Simulation summary

amorphous indium gallium oxide with an atomic In:Ga ratio of 1:5, O atom (bonded to 1 In and 2 Ga at 1.85 to 2.14 Å), defect-free, quenched sample 4 by LAK on r²SCAN geometries (remark: such values missed their lab check; a learned potential made the glass; the sign means little, as η is near 1) → C_Q(¹⁷O) -3.97 MHz
α-germanium, H interstitial next to a substitutional Si impurity, in its lowest form at each charge by DD-r²SCAN → (-1/+1) charge transition level above the VBM 0.22 eV, ∂(ε(+1/-1) − E_VBM)/∂P -28 meV/GPa, rate of change with pressure of E_C − E_T for the (+1/-1) level 76 meV/GPa
cleavage of the Si–O bond by H3PO4 in water for the Si(OH)2F-OSiH3 cluster model of SiO2, 2 further explicit waters, etchant at 1 mol/L, associative path by ωB97M-V/SMD//B3LYP-D4 (remark: this method missed its lab check; the change with temperature is unreliable) → Gibbs free energy of activation ΔG‡ at 80 °C for the greatest climb from the reactants or any previously reached minimum 67.2 kJ mol⁻¹, log10 of the pseudo-first-order Eyring rate constant per bond in s⁻¹ at 80 °C and 1 mol/L etchant 2.9, Gibbs free energy of activation ΔG‡ at 160 °C for the greatest climb from the reactants or any previously reached minimum 84.2 kJ mol⁻¹, log10 of the pseudo-first-order Eyring rate constant per bond in s⁻¹ at 160 °C and 1 mol/L etchant 2.8
bare (110) face of RuAl, C atom (bonded to H and 2 C, and to Ru of the surface; one of 4 alike) of intact adsorbed phenol, coverage 1.00 per nm² by r²SCAN on r²SCAN+rVV10 geometries → ground-state QTAIM charge of C -0.06 e, Q_Bader of C (final state, incl. core-hole charge) -1.18 e, number of electrons gained by the adsorbate on core-hole formation from Bader analysis, which overestimates the charge transfer 0.85, highest minus lowest initial-state C 1s core-level shift (CLS) among like atoms 0.31 eV
(NH2 + H)/Si(100)-(2×1) with one pair on every dimer and all pairs oriented alike along the row, band of the N-H stretch of NH bonded to Hf and Si (one mode per cell) at the reacting site after the step N-H* + Hf(NEtMe)4 → N-Hf(NEtMe)3* + HNEtMe, 1.2 nm² cell by PBEsol (remark: the product may have lower forms) → vibrational frequency in the harmonic approximation 3395 cm^-1
reaction Rh(C2H4)2(acac)* → Rh(C2H4)(acac)* + C2H4* on Rh(111) precovered with 5.7 NH per nm², 1.57 nm² cell, acac: acetylacetonate by harmonic transition-state theory on r²SCAN+rVV10//rev-vdW-DF2 (remark: the same calculation in rev-vdW-DF2 missed its lab check on clean surfaces' barriers; the barrier may be far too high, as the path may not begin at the reactant's lowest pose; any barrier to entering the layer is left out; DFT didn't follow the whole path; the slab's lower magnetic state isn't used; may be too fast, as any rise to the separated fragments isn't counted) → base-10 logarithm of the reaction probability per incident gas molecule at 300 °C, if not blocked by the layer -1.2
the reaction Ir(CH2CHCH2)(CO)3* + O* → Ir(CH2CCH2)(CO)3* + OH* on Ir(111) precovered with 7.4 O per nm², 1.61 nm² cell by rev-vdW-DF2 (remark: the barrier may be far too high, as the path may not begin at the reactant's lowest pose) → breaking C-H bond distance at the TS 1.29 Å, H–O distance in the transition state, forming bond 1.36 Å, imaginary frequency of the transition state (magnitude, rigid slab) 1176 cm^-1, q_ads(TS), net Bader charge -0.52 e, zero-point vibrational energy correction to the forward reaction barrier -0.18 eV
rutile-based superlattice of TiO2 and ZrO2 layered parallel to the (101) plane, 3 and 1 cation planes in turn, stress-free, space group P21/c, the ideal rutile cell's axes by r²SCAN+rVV10 (remark: not checked against measurements; the rutile cell can't hold a distortion that may lower it) → lattice parameter a 4.641 Å, unit-cell dimension b 4.660 Å, c lattice parameter 3.033 Å, V/Z 32.80 Å3, largest deviation of α, β or γ from 90° 0.2 deg
monoclinic HfO2 (P21/c), S on O's site next to Ta on Hf's site, charge -1, spin 1, on the O site with 3 Hf at a mean 2.08 Å, about C1 symmetry, nucleus: O with 3 Hf at 2.13 to 2.18 Å and 1 Ta at 2.19 Å, 2.19 Å from the atom with the most spin by PBEsol on HSE06 geometries → ¹⁷O isotropic hyperfine coupling constant 0.61 MHz, ¹⁷O anisotropic hfi parameter (A∥ − a)/2 2.28 MHz, ¹⁷O quadrupolar coupling constant C_Q 0.71 MHz, net spin within the atom's Voronoi cell 0.083 electrons
amorphous indium gallium zinc oxide with an atomic ratio of In:Ga:Zn = 3:1:1, metal with a share of the trapped electrons at interstitial H (charge -1; with two electrons trapped on metals) by LAK ΔSCF on r²SCAN geometries (remark: not checked against measurements; a learned potential made the glass; without the cell's charged background, about 0.2 eV higher per unit of positive charge; most sites may ionize in a larger cell; some sites aren't minima in HSE06; most sites include a lasting rearrangement of the glass; most sites are probably less stable than at charge +1) → In 3d XPS binding-energy shift from the element's average in the defect-free film (mean over 38 In-occupied sites) -0.38 eV, lowest In 3d binding energy shift among 38 In sites with respect to the In average in the defect-free film -1.00 eV, maximum ΔE_B(In 3d) over 38 In-occupied sites, referenced to the mean for In in the defect-free film 0.13 eV, average In 3d binding energy shift of the 13 In atoms coordinated by 3 O, with respect to the In average in the defect-free film -0.33 eV, average In 3d binding energy shift of the 16 In atoms coordinated by 4 O, with respect to the In average in the defect-free film -0.45 eV, average In 3d binding energy shift of the 9 In atoms coordinated by 5 O, with respect to the In average in the defect-free film -0.31 eV
gaseous Zr(NMe2)3(SMe), name: tris(dimethylamido)(methanethiolato)zirconium by ωB97M-V//ωB97X-D3(BJ) → N 2p AO contribution to the ionized MO (vertical ionization) 49 %, S 3p AO contribution to the ionized MO (vertical ionization) 30 %, H 1s AO contribution to the ionized MO (vertical ionization) 13 %, Zr 4d AO contribution to the ionized MO (vertical ionization) 4 %, √⟨r²⟩ of the orbital emptied upon vertical ionization 2.3 Å
wurtzite ZnS with Cd on 41.7% of the cation sites, stress-free, one quasi-random Zn28Cd20S48 cell, single domain by HSE06 (remark: not checked against measurements) → elastic tensor component C11 103 GPa, elastic tensor component C12 52 GPa, elastic tensor component C13 43 GPa, elastic tensor component C33 118 GPa, elastic tensor component C44 23 GPa
gallium antimonide-I, W-on-Ga substitution, charge +1, 2 unpaired electrons, no free-carrier scattering, 1e20 defects/cm³ by r²SCAN + T-matrix and Boltzmann transport (remark: this method missed its lab check on dopants that give free carriers; leaves out scattering by the defect's spin or reorientation) → average mass-only phonon-defect scattering rate at 0.5 THz 0.058 ns⁻¹, average mass-only phonon-defect scattering rate at 1 THz 2.3 ns⁻¹, average mass-only phonon-defect scattering rate at 1.5 THz 41 ns⁻¹, average mass-only phonon-defect scattering rate at 2 THz 18 ns⁻¹, average mass-only phonon-defect scattering rate at 3 THz 3.7 ns⁻¹
Mo(CH2CHCH2)Cp(CO)2 adsorbed on Mo(110) precovered with 4.6 O per nm², 1.75 nm² cell by r²SCAN+rVV10//rev-vdW-DF2 (remark: the same calculation in rev-vdW-DF2 missed its lab check on clean surfaces; it may split as it lands) → adsorption energy penalty vs. the clean surface (positive = weaker binding) 0.34 eV
bare Cu(100) facet, reaction SiH2Cl2 → SiH2Cl* + Cl* (dissociative adsorption), 1.01 nm² cell by RPBE//r²SCAN+rVV10 (remark: not checked against measurements) → E_ads before reaction (negative = bound) 0.38 eV, reaction energy relative to the separated reactants -0.09 eV, energy of reaction from isolated reactants to product, at the best site identified -0.26 eV
4H-silicon carbide, antisite Si on the C sublattice next to a Sc-on-Si substitution, 4H polytype, charge 0, spin 1/2, on the quasi-cubic site of C and the quasi-cubic site of Si, about C3v symmetry, nucleus: Si with 4 C at 1.90 Å, 3.22 Å from the atom with the most spin by r²SCAN on HSE06 geometries → net spin within the atom's Voronoi cell 0.003 electrons
alpha-quartz silicon dioxide, S-on-O substitution next to a S-on-O substitution, charge +1, spin 1/2, about C2 symmetry, nucleus: S with 2 Si at 2.13 to 2.15 Å, part of the defect and with the most spin, mean of 2 alike by HSE06 → C_Q(³³S) 15.2 MHz, asymmetry parameter η 0.65, net spin within the atom's Voronoi cell 0.441 electrons, site-projected net spin of s character (PAW sphere) 0.019 electrons, atomic p spin population ρ_p (PAW sphere) 0.285 electrons, d-orbital spin population in the atom's PAW sphere 0.003 electrons
luzonite Ga0.75Al0.25As, Nb-on-Ga substitution, an ordered alloy by r²SCAN with HSE06 band edges (remark: such peaks were too low in GaN) → peak emission energy E_em for electron capture at charge +1 (if radiative) 1.12 eV
α-Al2O3(1-102) (hydroxylated, terminal OH: 4.1 nm⁻², bridging OH: 4.1 nm⁻²), band of the Al-O stretch of OH bonded to Al (one mode per cell) at the reacting site before the step O-H* + SiMe3(NMe2) → O-SiMe3* + HNMe2, 1.2 nm² cell by rev-vdW-DF2 (remark: not checked against measurements) → infrared intensity I_⊥ (per cell, field perpendicular to the surface plane) 27 km/mol
substitutional W on a Si site at the C54 TiSi2(001)/Ru(0001) coincidence interface, most stable site, one solute atom per 0.79 nm², matched at 1:3 surface cells, rotated by 29.9°, Ru strained by 2% and 1.4%, with a the shortest axis and c the longest by r²SCAN (remark: an idealized interface, with no sites tried inside the Ru) → distance between the tungsten solute and its closest silicon neighbor 2.54 Å, distance between the tungsten solute and its closest titanium neighbor 2.60 Å, distance between the tungsten solute and its closest ruthenium neighbor 2.62 Å, W solute charge from Bader analysis -0.01 e, Voronoi volume of the W solute 13.9 Å3
MgO(100) surface without adsorbates, one impact of a neutral 35 eV Ar atom, incident along the normal, aimed at a point 0.1 Å from the highest Mg atom, on a line that passes 0.10 Å from Mg at the top and 0.09 Å from O 2.1 Å below the top, slab at 0 K by r²SCAN molecular dynamics (remark: not checked against measurements; one trajectory, not a mean) → N_broken (slab bonds, final) 0.00
gas-phase ligand exchange between SnCl4 and Ga(CH3)3 to form Sn(CH3)Cl3 and Ga(CH3)2Cl by transition-state theory with Eckart tunneling on PBE0-D3(BJ)//ωB97X-D3(BJ) (remark: not checked against measurements) → common logarithm of the high-pressure limiting rate coefficient in cm³ molecule⁻¹ s⁻¹ at 100 °C -17.4, common logarithm of the high-pressure limiting rate coefficient in cm³ molecule⁻¹ s⁻¹ at 200 °C -16.8, common logarithm of the high-pressure limiting rate coefficient in cm³ molecule⁻¹ s⁻¹ at 300 °C -16.4, common logarithm of the high-pressure limiting rate coefficient in cm³ molecule⁻¹ s⁻¹ at 400 °C -16.1
O-precovered Ru(0001) (0.25 ML, hcp sites, 2×2), surface Ru atom (bonded to 9 Ru, and to O of the adsorbate; 1.2 Å below the adsorbate-free surface's top heavy atom) beside the adsorbed product of the step MeOH → OMe* + H* (MeOH dissociates at a bond to H), coverage 0.99 per nm² by PBEsol ΔSCF on r²SCAN+rVV10 geometries (remark: the product may have lower forms) → Ru 3d5/2 binding energy (referenced to the Fermi level, calibrated to one measured line) 279.72 eV, ruthenium 3d5/2 core-electron binding energy shift (ΔCEBE) from the same level in the substrate -0.27 eV
amorphous InGaZnO4 with 6.9 OH per nm², band of the umbrella of CH3 bonded to C (one mode per cell) at the reacting site before the step O-H* + O-ZnEt* → (O)2Zn* + C2H6 (earlier: ZnEt2 binds at O-H and loses Et as C2H6), 1.2 nm² cell by r²SCAN+rVV10 (remark: such values missed their lab check in r2SCAN+rVV10; one small patch, and a learned potential made the glass) → vibrational frequency in the harmonic approximation 1393 cm^-1